Calculated properties

rhombohedral ordered AlAs0.5Sb0.5 (No. 160), (11-20) biaxial strain, ε = -1% | LDA | calculated smallest valence-to-conduction band gap at the same k-point: 0.539 eV